## α-alumina in No. 167, F interstitial, q = -1, w/o free-carrier scattering, directional avg.
HSE06 (partly with r2SCAN force constants) + T-matrix and Boltzmann transport results
remark: the same calculation in r2SCAN missed its lab check on dopants that give free carriers; the defect's scattering is probably a little low
κL at 300 K with 1 × 10¹⁷ defects/cm³: 37.3 W/(m K)
lattice thermal conductivity (LTC) with 1 × 10^18 defects/cm^3 at T = 300 K: 37.2 W/(m K)
lattice thermal conductivity at 300 K for a defect concentration of 1 × 10¹⁹ cm⁻³: 36.5 W/(m K)
300 K lattice thermal conductivity at a defect density of 1E20 cm-3: 31.3 W/(m K)
phonon thermal conductivity at 300 K and a defect density of 1 × 10²¹ cm⁻³: 18.8 W/(m K)

## cubic boron arsenide, Cu interstitial, charge state +1, free-carrier scattering neglected
PBEsol (partly with r2SCAN force constants) + T-matrix and Boltzmann transport results
remark: the same calculation in r2SCAN missed its lab check on dopants that give free carriers
κL at 300 K with 1 × 10¹⁷ defects/cm³: 1230 W/(m K)
lattice thermal conductivity (LTC) with 1 × 10^18 defects/cm^3 at T = 300 K: 1070 W/(m K)
lattice thermal conductivity at 300 K for a defect concentration of 1 × 10¹⁹ cm⁻³: 527 W/(m K)
300 K lattice thermal conductivity at a defect density of 1E20 cm-3: 151 W/(m K)
phonon thermal conductivity at 300 K and a defect density of 1 × 10²¹ cm⁻³: 54.4 W/(m K)

## 3C-silicon carbide, Si-site Sb, charge state +1, free-carrier scattering neglected
HSE06 (partly with r2SCAN force constants) + T-matrix and Boltzmann transport results
remark: the same calculation in r2SCAN missed its lab check on dopants that give free carriers; the defect's scattering is probably a little low; may not be converged in the phonon mesh; rough, as it's largely extrapolated to long waves; from a small supercell, whose images affect the defect strongly
phonon thermal conductivity at 300 K and a defect density of 1 × 10²¹ cm⁻³: 71.1 W/(m K)

## ZnInGaO4 in R3m, La on In's site, ordered model, neutral, 1e20 defects/cm³, averaged over directions
HSE06 (partly with r2SCAN force constants) + T-matrix and Boltzmann transport results
remark: the same calculation in r2SCAN missed its lab check; the real, disordered material conducts heat much less well
LTC at 300 K with the defect modelled solely by its mass difference ΔM: 25.1 W/(m K)
κ_lat at 300 K with the defect modeled as a pure force-constant perturbation: 23.2 W/(m K)

## wurtzite AlN in P63mc, C on Al's site, neutral, 1 unpaired electron, C relaxed off the site, averaged over directions
HSE06 (partly with r2SCAN force constants) + T-matrix and Boltzmann transport results
remark: the same calculation in r2SCAN missed its lab check; leaves out scattering by the defect's spin or reorientation
κL at 300 K with 1 × 10¹⁷ defects/cm³: 340 W/(m K)
lattice thermal conductivity (LTC) with 1 × 10^18 defects/cm^3 at T = 300 K: 336 W/(m K)
lattice thermal conductivity at 300 K for a defect concentration of 1 × 10¹⁹ cm⁻³: 308 W/(m K)
300 K lattice thermal conductivity at a defect density of 1E20 cm-3: 195 W/(m K)
phonon thermal conductivity at 300 K and a defect density of 1 × 10²¹ cm⁻³: 76.4 W/(m K)

## beta-gallium oxide in No. 12, O-site Se, 3-fold O site (2 Ga_oct neighbors), q = 0, n_def = 1e20 cm⁻³, isotropic average
HSE06 (partly with r2SCAN force constants) + T-matrix and Boltzmann transport results
remark: the same calculation in r2SCAN missed its lab check
lattice thermal conductivity at 300 K with a boundary scattering length of 20 nm: 4.97 W/(m K)
lattice thermal conductivity at 300 K with a boundary scattering length of 100 nm: 7.76 W/(m K)
lattice thermal conductivity at 300 K with a boundary scattering length of 1000 nm: 11.7 W/(m K)

## cubic diamond (carbon), Cl interstitial, charge +1, defect conc. 1E20 cm-3, w/o free-carrier scattering
HSE06 (partly with r2SCAN force constants) + T-matrix and Boltzmann transport results
remark: the same calculation in r2SCAN missed its lab check on dopants that give free carriers; from a small supercell, whose images affect the defect strongly
lattice thermal conductivity at 300 K with defect scattering from force-constant changes only (defect mass neglected): 729 W/(m K)

## beta-Si3N4 in P63/m, Zr on Si's site, neutral, averaged over directions
HSE06 (partly with r2SCAN force constants) + T-matrix and Boltzmann transport results
remark: the same calculation in r2SCAN missed its lab check; may not be converged in the phonon mesh; this method makes the pure crystal's conductivity far too high
κL at 300 K with 1 × 10¹⁷ defects/cm³: 203 W/(m K)
lattice thermal conductivity (LTC) with 1 × 10^18 defects/cm^3 at T = 300 K: 194 W/(m K)
lattice thermal conductivity at 300 K for a defect concentration of 1 × 10¹⁹ cm⁻³: 147 W/(m K)
300 K lattice thermal conductivity at a defect density of 1E20 cm-3: 67.8 W/(m K)

## ZB gallium arsenide, As-site Bi, with 1 × 10²⁰ cm⁻³ of charge-neutral defects
PBEsol (partly with r2SCAN force constants) + T-matrix and Boltzmann transport results
remark: the same calculation in r2SCAN missed its lab check
LTC at 300 K with the defect modelled solely by its mass difference ΔM: 22.3 W/(m K)
κ_lat at 300 K with the defect modeled as a pure force-constant perturbation: 30.4 W/(m K)